[r²SCAN ΔSCF on r²SCAN+rVV10 geometries] bare α-Al2O3(0001), surface Al atom (bonded to 3 O, and to C of the adsorbate; 0.5 Å above the adsorbate-free surface's top heavy atom) beside reacted AlMe2(OiPr) (split into C4H10AlO (on Al and O) and CH3 (on Al)), coverage 0.73 per nm² (remark: its lab check passed, but had no case like this; its calibration, in a metal, may not carry over; other products may be lower): Al 2p3/2 core-electron binding energy (CEBE) from the adsorbate-free substrate's vacuum level on a scale anchored to one measured line = 78.08 eV